DFT results

When Lu3BiO3 [C2/m, no. 12] (at 300 K) is calculated with r2SCAN meta-GGA, the cubic forces at classical thermal displacements percent of harmonic is 17, the four phonon percent of heat carrying phonons scattering is 19 and the tunnelling percent of conductivity is 20.
When InAl4S7 [Pmn2_1, no. 31] (at 600 K) is calculated with r2SCAN meta-GGA, the cubic forces at classical thermal displacements percent of harmonic is 25, the four phonon percent of heat carrying phonons scattering is 19 and the tunnelling percent of conductivity is 15.
We ran r2SCAN+rVV10 on Ba3Mg2As4 [C2/m] (at 600 K) and found that its cubic forces at classical thermal displacements percent of harmonic is 28, its four phonon percent of heat carrying phonons scattering is 14 and its tunnelling percent of conductivity is 10.
When ZnAl2TeSe3 [P1, no. 1] (at 300 K) is calculated with r2SCAN+rVV10, the cubic forces at classical thermal displacements percent of harmonic is 18, the four phonon percent of heat carrying phonons scattering is 7 and the tunnelling percent of conductivity is 1.